Relaxed structures from a DFT study of As on Se's site in Ge4SeS3 (P-1)

They can include metastable forms and reference structures, such as a clean host or a free molecule. Learned potentials proposed many of the starting structures, and made any amorphous part.

A periodic cell (AsGe32S24Se7, charge -1), relaxed in r2SCAN+rVV10:
64
Lattice="2.3529 -11.3034 -0.0003 -11.5463 -0.0593 -0.0006 -3.515 2.8268 -10.6645" pbc="T T T"
Ge -6.858 -7.452 -9.379
Ge -10.277 -4.631 -9.383
Ge -4.482 -4.638 -9.355
Ge -8.031 -1.774 -9.437
Ge -2.228 -1.742 -9.396
Ge -11.51 1.044 -9.359
Ge -5.712 1.03 -9.373
Ge -1.011 -7.454 -9.292
S -9.245 -7.85 -9.065
S -3.44 -7.858 -9.132
S -12.654 -5.057 -9.121
S -6.879 -5.027 -9.068
S -10.402 -2.207 -9.094
S -4.602 -2.217 -9.08
S -13.891 0.612 -9.054
S -8.112 0.642 -9.084
S -3.9 -5.072 -7.01
S -9.764 -5 -7.021
S -10.96 0.632 -7.01
S -5.211 0.649 -7.014
Se -6.324 -7.804 -6.911
Se -7.512 -2.161 -6.948
Se -1.735 -2.152 -6.927
As -0.654 -7.717 -6.825
Ge -3.754 -7.48 -6.769
Ge -1.526 -4.707 -6.755
Ge -9.707 -7.415 -6.673
Ge -7.4 -4.684 -6.709
Ge -10.794 -1.77 -6.72
Ge -5.011 -1.736 -6.721
Ge -8.584 0.985 -6.708
Ge -2.84 1.091 -6.661
Ge -1.847 -6.808 -4.124
Ge -9.932 -9.543 -4.008
Ge -4.145 -9.515 -3.978
Ge -7.697 -6.773 -3.988
Ge -11.107 -3.872 -3.969
Ge -5.304 -3.869 -3.974
Ge -8.879 -1.111 -3.954
Ge -3.088 -1.102 -3.98
Se -10.926 -6.397 -3.753
S -7.561 -9.173 -3.666
S -1.763 -9.198 -3.674
Se -5.187 -6.384 -3.737
S -8.731 -3.511 -3.669
S -2.94 -3.507 -3.659
Se -12.131 -0.755 -3.717
Se -6.367 -0.737 -3.733
S -2.281 -6.339 -1.661
S -4.618 -9.174 -1.61
S 1.141 -9.139 -1.639
S -8.092 -6.336 -1.598
S -5.798 -3.527 -1.605
S -0.01 -3.5 -1.598
S -9.263 -0.676 -1.577
S -3.484 -0.669 -1.594
Ge -7.019 -9.56 -1.292
Ge -1.234 -9.547 -1.309
Ge -10.469 -6.79 -1.254
Ge -4.635 -6.756 -1.265
Ge -8.192 -3.924 -1.306
Ge -2.395 -3.944 -1.312
Ge -11.631 -1.128 -1.196
Ge -5.851 -1.109 -1.237

A periodic cell (AsGe32S24Se7, charge +1), relaxed in r2SCAN+rVV10:
64
Lattice="2.3529 -11.3034 -0.0003 -11.5463 -0.0593 -0.0006 -3.515 2.8268 -10.6645" pbc="T T T"
Ge -1.241 -7.322 -9.74
Ge -2.185 -1.918 -9.39
Ge -7.992 -1.752 -9.439
Ge -11.465 0.959 -9.357
Ge -5.664 1.05 -9.366
Ge -10.301 -4.637 -9.348
Ge -4.584 -4.628 -9.337
Ge -7.143 -7.399 -9.243
S -12.762 -5.011 -9.194
S -3.519 -7.827 -9.097
S -10.375 -2.212 -9.098
S -4.586 -2.214 -9.074
S -13.783 0.406 -9.117
S -8.044 0.66 -9.064
S -7.006 -5.013 -9.014
S -9.641 -8.01 -8.873
As -11.6 -7.925 -7.477
S -4.035 -5.01 -7.001
S -10.925 0.583 -7.012
S -5.06 0.693 -7.031
Se -6.376 -7.794 -6.874
S -9.82 -4.866 -6.897
Se -1.697 -2.25 -6.895
Se -7.48 -2.083 -6.939
Ge -1.625 -4.772 -6.804
Ge -2.639 0.967 -6.792
Ge -3.849 -7.4 -6.74
Ge -10.728 -1.835 -6.704
Ge -4.963 -1.717 -6.707
Ge -8.556 0.966 -6.694
Ge -7.434 -4.582 -6.624
Ge -9.783 -7.084 -5.94
Ge -9.903 -9.556 -3.993
Ge -4.153 -9.533 -3.983
Ge -5.283 -3.864 -3.971
Ge -11.068 -3.825 -3.978
Ge -8.821 -1.134 -3.982
Ge -3.081 -1.091 -4.01
Ge -7.646 -6.755 -3.879
Ge -2.02 -6.699 -3.921
Se -12.106 -0.757 -3.797
Se -6.322 -0.742 -3.762
S -7.555 -9.166 -3.677
S -1.789 -9.101 -3.692
Se -11.006 -6.369 -3.723
Se -5.126 -6.402 -3.733
S -2.917 -3.492 -3.666
S -8.689 -3.534 -3.65
S -4.637 -9.189 -1.597
S 1.118 -9.157 -1.617
S -2.303 -6.307 -1.555
S -5.769 -3.529 -1.599
S -0.006 -3.482 -1.614
S -9.252 -0.694 -1.618
S -3.456 -0.654 -1.635
S -8.031 -6.377 -1.513
Ge -7.023 -9.596 -1.327
Ge -1.294 -9.559 -1.338
Ge -8.152 -3.923 -1.283
Ge -2.402 -3.866 -1.302
Ge -11.627 -1.128 -1.301
Ge -5.83 -1.103 -1.265
Ge -4.685 -6.769 -1.227
Ge -10.371 -6.829 -1.129

A periodic cell (AsGe32S24Se7, charge +3), relaxed in r2SCAN+rVV10:
64
Lattice="2.3529 -11.3034 -0.0003 -11.5463 -0.0593 -0.0006 -3.515 2.8268 -10.6645" pbc="T T T"
Ge -1.286 -7.243 -9.825
Ge -6.991 -7.342 -9.351
Ge -4.602 -4.565 -9.37
Ge -2.209 -1.92 -9.407
Ge -7.958 -1.791 -9.405
Ge -11.34 0.832 -9.387
Ge -5.612 1.053 -9.381
Ge -10.251 -4.712 -9.253
S -12.742 -5.004 -9.205
S -13.703 0.393 -9.176
S -9.459 -8.081 -9.069
S -3.462 -7.817 -9.088
S -10.342 -2.305 -9.071
S -4.604 -2.166 -9.09
S -8.004 0.642 -9.095
S -7.002 -4.96 -9.017
As -11.264 -7.948 -7.651
S -4.94 0.759 -7.062
S -4.066 -4.968 -7.022
S -10.871 0.558 -7.023
Se -6.393 -7.814 -6.944
Se -1.697 -2.228 -6.924
Se -7.432 -2.085 -6.914
Ge -2.507 0.976 -6.872
S -9.704 -4.895 -6.773
Ge -1.688 -4.743 -6.79
Ge -3.894 -7.345 -6.705
Ge -10.72 -1.841 -6.691
Ge -4.895 -1.659 -6.72
Ge -8.491 0.955 -6.746
Ge -7.301 -4.584 -6.612
Ge -9.878 -6.952 -5.692
Ge -4.161 -9.546 -3.986
Ge -5.392 -3.806 -3.981
Ge -11.134 -3.725 -3.963
Ge -8.817 -1.12 -4.027
Ge -3.122 -1.059 -3.991
Ge -9.905 -9.603 -3.896
Ge -7.704 -6.947 -3.905
Ge -2.158 -6.739 -3.918
Se -5.297 -6.387 -3.776
Se -6.313 -0.745 -3.758
Se -11.172 -6.3 -3.678
S -8.738 -3.524 -3.668
S -3.006 -3.477 -3.703
Se -12.126 -0.765 -3.73
S -7.555 -9.249 -3.588
S -1.809 -9.101 -3.638
S -8.145 -6.36 -1.665
S -4.649 -9.198 -1.577
S -2.444 -6.28 -1.57
S -5.816 -3.541 -1.609
S -0.064 -3.502 -1.594
S -9.2 -0.757 -1.617
S -3.476 -0.653 -1.608
S 1.096 -9.142 -1.516
Ge -1.338 -9.579 -1.269
Ge -8.205 -3.892 -1.327
Ge -2.513 -3.824 -1.334
Ge -6.95 -9.707 -1.203
Ge -4.801 -6.766 -1.227
Ge -11.559 -1.172 -1.246
Ge -5.851 -1.115 -1.249
Ge -10.434 -6.785 -1.071

A periodic cell (AsGe32S24Se7, atomic moments summing to 0.7 μB), relaxed in r2SCAN+rVV10:
64
Lattice="2.3529 -11.3034 -0.0003 -11.5463 -0.0593 -0.0006 -3.515 2.8268 -10.6645" pbc="T T T"
Ge -6.857 -7.441 -9.362
Ge -1.078 -7.398 -9.442
Ge -10.29 -4.619 -9.391
Ge -8.027 -1.782 -9.428
Ge -2.219 -1.741 -9.355
Ge -5.691 1.01 -9.383
Ge -4.51 -4.625 -9.35
Ge -11.471 1.033 -9.301
S -3.436 -7.867 -9.14
S -12.69 -5.04 -9.148
S -10.408 -2.199 -9.09
S -4.601 -2.213 -9.051
S -8.081 0.636 -9.074
S -9.219 -7.864 -8.992
S -6.898 -5.026 -9.033
S -13.848 0.612 -8.999
As -0.626 -7.731 -7.012
S -3.9 -5.076 -7.003
S -9.805 -4.976 -7.018
S -10.906 0.618 -6.973
S -5.207 0.648 -7.023
Se -6.258 -7.821 -6.907
Se -7.52 -2.155 -6.933
Se -1.715 -2.168 -6.889
Ge -3.712 -7.462 -6.785
Ge -1.531 -4.729 -6.779
Ge -7.439 -4.67 -6.672
Ge -10.762 -1.794 -6.704
Ge -5.021 -1.739 -6.691
Ge -8.524 0.967 -6.694
Ge -9.709 -7.371 -6.613
Ge -2.848 1.083 -6.636
Ge -9.966 -9.523 -3.993
Ge -4.198 -9.505 -3.986
Ge -11.112 -3.853 -3.952
Ge -8.872 -1.124 -3.968
Ge -3.1 -1.097 -3.969
Ge -7.738 -6.747 -3.932
Ge -1.973 -6.708 -3.947
Ge -5.321 -3.852 -3.947
Se -10.992 -6.388 -3.759
S -1.827 -9.12 -3.687
Se -5.212 -6.374 -3.728
Se -12.146 -0.734 -3.712
Se -6.369 -0.718 -3.721
S -7.607 -9.147 -3.627
S -8.733 -3.52 -3.649
S -2.947 -3.502 -3.638
S -4.665 -9.164 -1.613
S 1.078 -9.112 -1.632
S -8.125 -6.332 -1.561
S -2.32 -6.314 -1.568
S -5.8 -3.521 -1.581
S -0.022 -3.479 -1.571
S -9.266 -0.679 -1.59
S -3.495 -0.648 -1.588
Ge -7.046 -9.582 -1.285
Ge -1.29 -9.532 -1.327
Ge -4.707 -6.747 -1.25
Ge 1.034 -6.704 -1.262
Ge -8.201 -3.908 -1.278
Ge -2.414 -3.889 -1.289
Ge -11.627 -1.111 -1.225
Ge -5.859 -1.099 -1.222

A periodic cell (AsGe32S24Se7, charge +2, atomic moments summing to 0.7 μB), relaxed in r2SCAN+rVV10 with forces of up to 0.13 eV/Å left:
64
Lattice="2.3529 -11.3034 -0.0003 -11.5463 -0.0593 -0.0006 -3.515 2.8268 -10.6645" pbc="T T T"
Ge -1.267 -7.276 -9.773
Ge -4.591 -4.594 -9.354
Ge -2.177 -1.939 -9.402
Ge -7.962 -1.772 -9.416
Ge -11.378 0.874 -9.394
Ge -5.628 1.067 -9.372
Ge -7.065 -7.364 -9.315
Ge -10.265 -4.686 -9.285
S -12.75 -5.011 -9.187
S -13.722 0.384 -9.163
S -3.485 -7.815 -9.065
S -10.346 -2.271 -9.081
S -4.579 -2.187 -9.082
S -8.013 0.651 -9.077
S -9.537 -8.061 -9.009
S -7.004 -4.976 -9.016
As -11.406 -7.94 -7.606
S -4.062 -4.981 -7.004
S -10.898 0.569 -7.028
S -4.979 0.728 -7.049
Se -6.414 -7.79 -6.91
Se -1.699 -2.242 -6.907
Se -7.444 -2.075 -6.921
Ge -2.549 0.969 -6.859
S -9.75 -4.885 -6.829
Ge -1.663 -4.765 -6.781
Ge -3.9 -7.364 -6.686
Ge -10.72 -1.84 -6.699
Ge -4.912 -1.684 -6.715
Ge -8.526 0.972 -6.724
Ge -7.353 -4.577 -6.617
Ge -9.847 -7.016 -5.8
Ge -4.178 -9.534 -3.971
Ge -11.101 -3.79 -3.982
Ge -5.336 -3.836 -3.971
Ge -8.824 -1.137 -4.011
Ge -3.107 -1.062 -3.997
Ge -9.91 -9.579 -3.944
Ge -7.668 -6.849 -3.893
Ge -2.1 -6.711 -3.907
Se -5.197 -6.395 -3.75
Se -12.119 -0.762 -3.761
Se -6.326 -0.74 -3.763
S -1.823 -9.093 -3.66
Se -11.097 -6.34 -3.706
S -8.714 -3.541 -3.666
S -2.963 -3.471 -3.683
S -7.561 -9.21 -3.624
S -4.656 -9.187 -1.574
S 1.088 -9.144 -1.575
S -8.09 -6.383 -1.589
S -2.379 -6.287 -1.552
S -5.798 -3.533 -1.603
S -0.039 -3.49 -1.617
S -9.229 -0.736 -1.627
S -3.475 -0.645 -1.621
Ge -7.002 -9.661 -1.262
Ge -1.329 -9.561 -1.305
Ge -8.182 -3.921 -1.308
Ge -2.457 -3.836 -1.315
Ge -11.594 -1.151 -1.277
Ge -5.852 -1.109 -1.26
Ge -4.75 -6.756 -1.215
Ge -10.409 -6.811 -1.105

A periodic cell (AsGe32S24Se7, charge +1), relaxed in r2SCAN+rVV10:
64
Lattice="2.3529 -11.3034 -0.0003 -11.5463 -0.0593 -0.0006 -3.515 2.8268 -10.6645" pbc="T T T"
Ge -1.265 -7.229 -9.767
Ge -6.714 -7.477 -9.415
Ge -10.346 -4.577 -9.37
Ge -2.121 -2.26 -9.439
Ge -7.972 -1.805 -9.447
Ge -4.571 -4.711 -9.331
Ge -5.622 0.982 -9.306
Ge -11.572 1.1 -9.247
S -3.479 -7.883 -9.143
S -9.05 -7.84 -9.085
S -6.937 -5.078 -9.06
S -12.843 -4.785 -9.094
S -4.496 -2.312 -9.092
S -10.348 -2.184 -9.083
S -8.034 0.593 -9.065
S -13.899 1.35 -8.628
As -0.416 -7.988 -7.374
S -9.86 -5.026 -7.026
S -4.039 -5.031 -6.968
Se -7.462 -2.212 -6.954
S -10.893 0.634 -6.957
Se -6.214 -7.845 -6.916
Se -1.713 -2.067 -6.892
S -5.271 0.582 -6.909
Ge -9.561 -7.428 -6.751
Ge -3.727 -7.434 -6.756
Ge -7.465 -4.723 -6.696
Ge -1.681 -4.616 -6.663
Ge -10.725 -1.776 -6.698
Ge -4.964 -1.837 -6.699
Ge -8.5 0.938 -6.684
Ge -3.067 1.144 -6.132
Ge -4.228 -9.556 -3.981
Ge -9.889 -9.541 -4.006
Ge -7.688 -6.795 -3.977
Ge -11.079 -3.865 -3.966
Ge -5.311 -3.893 -3.963
Ge -8.846 -1.157 -3.969
Ge -1.997 -6.686 -3.926
Ge -3.113 -1.11 -3.947
Se -10.993 -6.408 -3.785
Se -12.148 -0.752 -3.769
S -7.538 -9.205 -3.669
S -1.835 -9.122 -3.714
Se -5.17 -6.419 -3.726
S -8.701 -3.554 -3.683
S -2.926 -3.51 -3.67
Se -6.358 -0.764 -3.701
S -4.616 -9.2 -1.611
S 1.102 -9.108 -1.615
S -8.102 -6.372 -1.603
S -2.307 -6.325 -1.56
S -5.775 -3.555 -1.599
S -0.011 -3.465 -1.589
S -9.281 -0.722 -1.592
S -3.485 -0.665 -1.59
Ge -7.009 -9.608 -1.316
Ge -1.296 -9.555 -1.333
Ge -10.474 -6.753 -1.336
Ge -8.187 -3.93 -1.312
Ge -2.398 -3.894 -1.301
Ge -11.648 -1.113 -1.298
Ge -4.697 -6.783 -1.233
Ge -5.851 -1.143 -1.21

A periodic cell (AsGe32S24Se7, charge +1), relaxed in r2SCAN+rVV10:
64
Lattice="2.3529 -11.3034 -0.0003 -11.5463 -0.0593 -0.0006 -3.515 2.8268 -10.6645" pbc="T T T"
Ge -1.098 -7.706 -9.589
Ge -2.319 -1.765 -9.473
Ge -6.784 -7.453 -9.423
Ge -4.46 -4.591 -9.356
Ge -8.076 -1.837 -9.408
Ge -11.429 1.013 -9.401
Ge -5.792 0.995 -9.435
Ge -10.166 -4.789 -9.223
S -13.876 0.627 -9.182
S -9.164 -7.875 -9.09
S -3.453 -7.897 -9.147
S -6.822 -5.026 -9.064
S -4.676 -2.168 -9.109
S -8.154 0.6 -9.082
S -10.438 -2.342 -9.049
S -12.455 -5.533 -8.538
S -5.17 0.67 -7.064
As -0.542 -7.313 -6.975
S -4.024 -5.007 -6.96
Se -1.831 -1.967 -6.951
S -10.964 0.594 -7.043
Ge -2.897 1.292 -6.957
Se -6.3 -7.813 -6.935
S -9.55 -5.088 -6.927
Se -7.512 -2.162 -6.923
Ge -9.552 -7.478 -6.713
Ge -3.762 -7.437 -6.738
Ge -7.208 -4.678 -6.668
Ge -10.833 -1.799 -6.713
Ge -5.008 -1.737 -6.732
Ge -8.593 0.967 -6.705
Ge -1.855 -4.401 -6.189
Ge -9.91 -9.527 -3.975
Ge -4.163 -9.506 -3.991
Ge -7.691 -6.796 -3.95
Ge -11.062 -3.888 -3.967
Ge -5.387 -3.87 -3.976
Ge -8.872 -1.148 -3.992
Ge -3.125 -1.019 -3.998
Ge -1.959 -6.707 -3.928
Se -10.988 -6.408 -3.756
Se -12.149 -0.759 -3.763
Se -6.368 -0.731 -3.762
S -7.532 -9.197 -3.664
S -1.782 -9.101 -3.717
Se -5.189 -6.386 -3.719
S -8.698 -3.553 -3.659
S -2.983 -3.446 -3.723
S -4.611 -9.184 -1.62
S 1.143 -9.128 -1.603
S -8.103 -6.384 -1.575
S -2.316 -6.298 -1.561
S -5.801 -3.519 -1.601
S -0.039 -3.496 -1.598
S -9.273 -0.721 -1.619
S -3.505 -0.63 -1.631
Ge -7.001 -9.601 -1.316
Ge -1.255 -9.512 -1.345
Ge -10.476 -6.775 -1.28
Ge -8.185 -3.955 -1.298
Ge -2.425 -3.884 -1.319
Ge -11.646 -1.132 -1.307
Ge -5.88 -1.091 -1.267
Ge -4.703 -6.767 -1.23

A periodic cell (AsGe32S24Se7, charge -1), relaxed in r2SCAN+rVV10:
64
Lattice="2.3529 -11.3034 -0.0003 -11.5463 -0.0593 -0.0006 -3.515 2.8268 -10.6645" pbc="T T T"
Ge -8.028 -1.788 -9.452
Ge -6.845 -7.456 -9.404
Ge -10.267 -4.648 -9.387
Ge -4.506 -4.624 -9.392
Ge -2.234 -1.76 -9.413
Ge -11.493 1.021 -9.363
Ge -5.704 1.024 -9.389
Ge -1.024 -7.452 -9.314
S -9.217 -7.871 -9.063
S -3.437 -7.857 -9.129
S -12.655 -5.067 -9.116
S -6.892 -5.033 -9.073
S -10.397 -2.223 -9.1
S -4.608 -2.209 -9.08
S -13.868 0.589 -9.053
S -8.101 0.63 -9.089
S -3.936 -5.061 -7.036
S -9.764 -5.02 -7.02
S -10.944 0.607 -7.013
S -5.2 0.632 -7.023
Se -6.33 -7.814 -6.924
Se -7.514 -2.157 -6.949
Se -1.726 -2.15 -6.932
As -0.622 -7.745 -6.835
Ge -3.789 -7.463 -6.777
Ge -1.566 -4.687 -6.766
Ge -9.681 -7.437 -6.675
Ge -7.404 -4.677 -6.709
Ge -10.777 -1.796 -6.724
Ge -5.015 -1.749 -6.714
Ge -8.566 0.971 -6.711
Ge -2.829 1.062 -6.665
Ge -1.74 -6.885 -4.356
Ge -9.902 -9.557 -3.991
Ge -4.115 -9.531 -3.99
Ge -7.665 -6.765 -3.99
Ge -11.091 -3.895 -3.965
Ge -5.297 -3.879 -3.965
Ge -8.875 -1.112 -3.954
Ge -3.096 -1.11 -3.966
Se -10.873 -6.416 -3.768
S -7.531 -9.171 -3.672
S -1.725 -9.239 -3.718
Se -5.157 -6.391 -3.739
S -8.717 -3.51 -3.671
S -2.936 -3.511 -3.659
Se -12.13 -0.774 -3.728
Se -6.362 -0.752 -3.746
S -2.269 -6.343 -1.698
S -4.586 -9.181 -1.62
S 1.157 -9.144 -1.627
S -8.08 -6.337 -1.6
S -5.795 -3.521 -1.596
S -0.001 -3.515 -1.599
S -9.255 -0.686 -1.58
S -3.486 -0.667 -1.583
Ge -6.987 -9.564 -1.306
Ge -1.232 -9.533 -1.34
Ge -10.46 -6.79 -1.262
Ge -4.585 -6.754 -1.263
Ge -2.393 -3.986 -1.309
Ge -8.188 -3.928 -1.308
Ge -11.626 -1.143 -1.215
Ge -5.854 -1.1 -1.241

A periodic cell (AsGe72S54Se17, atomic moments summing to 0.7 μB), relaxed in r2SCAN+rVV10:
144
Lattice="6.8548 8.5378 -10.6638 6.9353 8.5062 10.6651 10.3842 -8.4173 -10.6642" pbc="T T T"
As 17.774 0.864 -17.671
Ge 14.663 1.123 -17.462
Ge 14.248 -0.905 -14.651
Ge 16.457 1.882 -14.611
Ge 13.083 4.743 -14.637
Ge 18.851 4.777 -14.646
Se 14.385 -3.43 -14.402
Se 13.211 2.219 -14.41
Se 18.974 2.245 -14.416
S 16.616 -0.525 -14.342
S 15.448 5.107 -14.329
S 21.217 5.142 -14.328
S 11.466 -3.402 -12.264
S 13.751 -0.583 -12.291
S 12.59 5.062 -12.27
S 18.362 5.099 -12.284
S 10.303 2.243 -12.246
S 16.07 2.277 -12.246
Ge 11.364 -0.981 -11.977
Ge 10.2 4.665 -11.964
Ge 15.974 4.7 -11.976
Ge 13.693 1.836 -11.926
Ge 12.532 7.48 -11.903
Ge 18.301 7.516 -11.915
Ge 10.47 -7.329 -9.432
Ge 12.829 -4.504 -9.396
Ge 9.317 -1.7 -9.417
Ge 15.081 -1.639 -9.438
Ge 11.63 1.141 -9.371
Ge 17.395 1.174 -9.381
Ge 8.137 3.981 -9.401
Ge 13.891 4.009 -9.429
Ge 19.666 4.02 -9.437
Ge 16.223 6.821 -9.372
Ge 22.002 6.817 -9.391
Ge 10.448 6.799 -9.33
S 21.902 9.254 -9.159
S 10.429 -4.915 -9.145
S 12.712 -2.083 -9.118
S 9.246 0.719 -9.07
S 15.012 0.776 -9.079
S 11.523 3.562 -9.085
S 17.294 3.59 -9.102
S 13.834 6.424 -9.062
S 19.611 6.436 -9.091
S 16.145 9.238 -9.083
S 8.074 6.386 -9.01
S 10.358 9.209 -9.04
S 7.635 -5.025 -7.023
S 6.391 0.681 -7.018
S 12.152 0.72 -7.017
S 5.166 6.35 -7.034
S 10.984 6.375 -6.988
S 16.757 6.408 -7.021
Se 9.818 -2.118 -6.942
Se 8.621 3.567 -6.926
Se 14.387 3.618 -6.944
Se 13.225 9.268 -6.918
Se 19.041 9.278 -6.942
Ge 9.997 -4.683 -6.779
Ge 6.538 -1.719 -6.721
Ge 12.31 -1.692 -6.743
Ge 8.763 1.042 -6.708
Ge 14.518 1.093 -6.71
Ge 5.345 3.957 -6.73
Ge 11.128 3.967 -6.715
Ge 16.896 4.006 -6.733
Ge 13.353 6.744 -6.693
Ge 19.132 6.76 -6.716
Ge 15.733 9.646 -6.719
Ge 9.86 9.663 -6.666
Ge 7.522 6.792 -6.646
Ge 8.45 -1.026 -3.952
Ge 14.222 -0.991 -3.959
Ge 5.044 1.859 -3.963
Ge 10.806 1.887 -3.975
Ge 16.593 1.922 -3.995
Ge 7.26 4.632 -3.961
Ge 13.03 4.665 -3.963
Ge 18.814 4.683 -3.956
Ge 9.64 7.54 -3.992
Ge 15.405 7.582 -3.976
Ge 11.855 10.318 -3.956
Ge 17.632 10.343 -3.951
Ge 14.236 13.228 -3.963
Se 15.539 5.058 -3.753
Se 5.186 -0.665 -3.728
Se 10.956 -0.639 -3.739
Se 16.728 -0.599 -3.714
S 13.171 2.26 -3.678
Se 9.769 5.016 -3.74
S 12.004 7.912 -3.671
S 17.775 7.94 -3.668
Se 14.371 10.705 -3.724
S 16.606 13.586 -3.658
S 7.409 2.223 -3.65
S 18.955 2.282 -3.638
S 2.281 -0.647 -1.579
S 8.048 -0.616 -1.581
S 13.816 -0.573 -1.598
S 4.544 2.182 -1.594
S 10.328 2.215 -1.609
S 16.078 2.26 -1.646
S 6.862 5.051 -1.583
S 12.636 5.073 -1.592
S 9.142 7.864 -1.617
S 14.912 7.89 -1.61
S 11.457 10.721 -1.575
S 13.746 13.555 -1.593
Ge 2.161 1.762 -1.28
Ge 7.943 1.804 -1.297
Ge 13.702 1.85 -1.327
Ge 10.265 4.63 -1.256
Ge 16.027 4.669 -1.271
Ge 6.757 7.468 -1.318
Ge 12.525 7.493 -1.316
Ge 9.089 10.277 -1.259
Ge 11.357 13.142 -1.305
Ge 4.492 4.605 -1.249
Ge 14.868 10.308 -1.239
Ge 13.707 15.975 -1.224
Ge 11.662 1.132 1.247
Ge 10.469 6.787 1.238
Ge 5.858 1.109 1.267
Ge 8.198 3.928 1.298
Ge 13.99 3.943 1.289
Ge 12.799 9.61 1.292
S 5.811 3.532 1.605
S 11.61 3.55 1.605
S 8.098 6.349 1.571
S 13.882 6.354 1.581
S 10.409 9.203 1.59
S 12.695 12.029 1.577
S 2.927 3.532 3.629
S 7.545 9.171 3.638
S 8.732 3.515 3.651
Se 5.187 6.387 3.714
Se 10.965 6.4 3.723
Se 9.775 12.049 3.712
Ge 7.693 6.768 3.933
Ge 5.289 3.862 3.963
Ge 11.096 3.876 3.967
Ge 9.915 9.529 3.95
Ge 9.614 7.451 6.712

A periodic cell (AsGe72S54Se17, charge +2, atomic moments summing to 0.7 μB), relaxed in r2SCAN+rVV10:
144
Lattice="6.8548 8.5378 -10.6638 6.9353 8.5062 10.6651 10.3842 -8.4173 -10.6642" pbc="T T T"
Ge 14.56 1.217 -17.386
Ge 14.216 -0.931 -14.624
Ge 16.289 1.866 -14.585
Ge 13.069 4.737 -14.627
Ge 18.816 4.908 -14.621
Se 14.371 -3.447 -14.377
Se 13.2 2.203 -14.391
Se 18.831 2.334 -14.388
S 16.585 -0.516 -14.342
S 15.44 5.098 -14.316
S 21.193 5.164 -14.293
S 13.742 -0.6 -12.258
S 12.576 5.045 -12.266
S 18.342 5.099 -12.26
S 11.455 -3.424 -12.226
S 10.301 2.208 -12.234
S 16.045 2.276 -12.227
Ge 11.357 -1.001 -11.952
Ge 10.194 4.634 -11.966
Ge 15.945 4.708 -11.96
Ge 13.667 1.817 -11.891
Ge 12.513 7.469 -11.911
Ge 18.29 7.515 -11.879
Ge 10.334 -7.175 -9.759
Ge 9.295 -1.725 -9.404
Ge 15.078 -1.643 -9.41
Ge 11.627 1.103 -9.353
Ge 8.175 3.777 -9.402
Ge 13.898 3.996 -9.408
Ge 19.692 4.035 -9.388
Ge 10.492 6.672 -9.369
Ge 22.049 6.863 -9.372
Ge 12.806 -4.532 -9.3
Ge 17.398 1.186 -9.343
Ge 16.226 6.829 -9.342
S 8.159 6.169 -9.151
S 10.374 -4.847 -9.136
S 12.712 -2.124 -9.066
S 9.236 0.681 -9.055
S 15.01 0.779 -9.061
S 11.526 3.525 -9.08
S 17.308 3.606 -9.078
S 13.846 6.423 -9.057
S 19.666 6.451 -9.053
S 21.902 9.294 -9.084
S 10.003 9.019 -8.956
S 16.076 9.249 -9.041
As 8.115 9.123 -7.574
S 5.352 6.404 -7.051
S 7.51 -4.94 -7.01
S 6.365 0.681 -6.982
S 12.142 0.709 -6.995
S 10.985 6.306 -7.004
S 16.783 6.411 -6.991
Se 9.797 -2.139 -6.9
Se 15.576 -1.988 -6.913
Se 8.63 3.515 -6.904
Se 14.388 3.627 -6.923
Se 13.118 9.26 -6.879
Se 19.005 9.297 -6.936
S 13.338 -4.778 -6.842
Ge 9.888 -4.66 -6.758
Ge 7.774 6.663 -6.843
Ge 6.507 -1.72 -6.702
Ge 12.306 -1.694 -6.688
Ge 8.746 0.999 -6.686
Ge 14.509 1.1 -6.691
Ge 11.149 3.908 -6.705
Ge 5.411 3.981 -6.73
Ge 16.908 4.005 -6.714
Ge 13.342 6.716 -6.7
Ge 19.152 6.769 -6.691
Ge 15.641 9.679 -6.687
Ge 9.748 10.027 -5.821
Ge 5.017 1.848 -3.951
Ge 16.583 1.906 -3.955
Ge 15.414 7.541 -3.969
Ge 14.232 13.232 -3.96
Ge 8.446 -1.03 -3.941
Ge 14.22 -0.964 -3.929
Ge 10.78 1.892 -3.949
Ge 7.229 4.641 -3.934
Ge 13.022 4.65 -3.934
Ge 18.791 4.678 -3.923
Ge 9.66 7.519 -3.947
Ge 11.907 10.261 -3.894
Ge 17.621 10.302 -3.933
Se 5.185 -0.676 -3.737
Se 10.95 -0.625 -3.703
Se 16.73 -0.611 -3.694
Se 9.754 5.019 -3.727
Se 15.536 5.022 -3.736
S 17.781 7.908 -3.653
Se 14.375 10.69 -3.74
S 16.599 13.564 -3.658
S 7.375 2.24 -3.622
S 13.147 2.252 -3.639
S 18.933 2.27 -3.629
S 12.02 7.891 -3.638
S 2.29 -0.668 -1.598
S 8.038 -0.615 -1.581
S 13.806 -0.568 -1.562
S 4.518 2.164 -1.568
S 10.274 2.222 -1.579
S 16.047 2.261 -1.575
S 6.822 5.065 -1.567
S 12.611 5.062 -1.563
S 9.131 7.864 -1.611
S 14.929 7.86 -1.595
S 11.436 10.715 -1.584
S 13.74 13.531 -1.589
Ge 2.158 1.729 -1.294
Ge 7.895 1.796 -1.277
Ge 13.65 1.843 -1.286
Ge 6.715 7.486 -1.309
Ge 12.55 7.475 -1.256
Ge 11.349 13.159 -1.279
Ge 4.456 4.598 -1.23
Ge 10.236 4.639 -1.228
Ge 16.007 4.692 -1.244
Ge 9.106 10.241 -1.19
Ge 14.872 10.269 -1.218
Ge 13.727 15.941 -1.229
Ge 11.594 1.164 1.247
Ge 8.152 3.943 1.314
Ge 13.911 3.975 1.293
Ge 10.449 6.793 1.255
Ge 12.79 9.585 1.333
Ge 5.645 1.165 1.403
S 11.521 3.575 1.605
S 8.073 6.367 1.577
S 13.847 6.384 1.587
S 10.393 9.218 1.594
S 12.713 12.001 1.577
S 5.728 3.546 1.673
S 8.664 3.54 3.67
Se 10.931 6.419 3.743
S 7.543 9.196 3.671
Se 9.814 12.096 3.752
Ge 7.702 6.793 3.945
Ge 11.042 3.892 3.976
Ge 9.918 9.565 3.964
Ge 5.327 3.934 4.052
Ge 9.617 7.434 6.689
